cubic scandium(III) nitride(001) slab, d_slab = 11.3 Å / PET-MAD-S 1.6+D3(BJ) (machine-learned potential) / γ_surf 1.82 J/m²
OsO2 (osmium(IV) oxide) [P42/mnm], (001) slab, d_slab = 8.0 Å / MACE-MPA-0 (machine-learned potential) / γ_surf 1.98 J/m²
Heusler ZrCo2Sn(110) slab [Fm-3m], d_slab = 4.4 Å / r²SCAN+rVV10 (remark: doubtful: it includes the strain energy of another functional's geometry) / γ_surf 2.10 J/m²
TaNbP2(010) slab [Pc], d_slab = 14.1 Å / PBEsol / γ_surf 2.63 J/m²
HfTaC2(11-20) slab [R-3m], d_slab = 7.9 Å / PBE (remark: doubtful: it includes the strain energy of another functional's geometry) / γ_surf 3.59 J/m²
H4FeO2Cl2(110) slab [C2/m], d_slab = 11.5 Å / PBE / γ_surf 0.09 J/m²
PdPb2(101) slab [I4/mcm], d_slab = 8.9 Å / PET-OMat-S (machine-learned potential) / γ_surf 0.46 J/m²
NiCo2Si6(11-20) slab [P-3m1], d_slab = 3.8 Å / SevenNet-l3i5 (machine-learned potential) / γ_surf 1.58 J/m²
Au4NI(100) slab [I-4m2], d_slab = 10.8 Å / PBEsol / γ_surf 0.60 J/m²
La2Ni2In [P4/mbm], (101) surface, 6.9 Å film / PBE / γ_surf 1.02 J/m²
hexagonal cadmium(II) telluride(10-10) slab, d_slab = 12.1 Å / PBE / γ_surf 0.18 J/m²
hcp elemental ruthenium(0001) slab, d_slab = 8.6 Å / LDA / γ_surf 3.22 J/m²
RuO2 (ruthenia) [I41/amd], (110) slab, d_slab = 4.0 Å / PBEsol / γ_surf 1.79 J/m²
alpha-cristobalite silicon(IV) oxide(001) slab [P41212], d_slab = 7.0 Å / PBE (remark: doubtful: it includes the strain energy of another functional's geometry) / γ_surf 1.96 J/m²; vs measured: SiO2 (amorphous): mean surface energy = 0.27 J/m² (surface enthalpy)
CdGeN2 (cadmium germanium nitride) [P3m1], (11-20) slab, d_slab = 6.6 Å / PET-OMAD-S (machine-learned potential) / γ_surf 0.70 J/m²
BaMn2P2(101) slab [I4/mmm], d_slab = 10.8 Å / PBEsol / γ_surf 1.40 J/m²
Hf2TiN3(001) slab [I4/mmm], d_slab = 13.5 Å / PBE / γ_surf 1.15 J/m²
Ge3STe2(010) slab [Cm], d_slab = 8.1 Å / SevenNet-l3i5 (machine-learned potential) / γ_surf 0.22 J/m²
AuAgI2(11-20) slab [R3m], d_slab = 4.6 Å / PBEsol / γ_surf 0.09 J/m²
NiAl4(110) slab [I4/m], d_slab = 8.6 Å / PBEsol / γ_surf 0.77 J/m²
TiAu2(001) slab [I4/mmm], d_slab = 4.2 Å / MACE-MPA-0 (machine-learned potential) / γ_surf 1.14 J/m²
CuInAl(110) slab [F-43m], d_slab = 4.3 Å / PET-OMAD-S (machine-learned potential) / γ_surf 0.99 J/m²
zinc blende aluminium arsenide(110) slab, d_slab = 16.1 Å / r2SCAN (remark: doubtful: it includes the strain energy of another functional's geometry) / γ_surf 0.87 J/m²
Na2Li4InSb [R-3m], (10-10) surface, 4.2 Å film / PBEsol / γ_surf 0.55 J/m²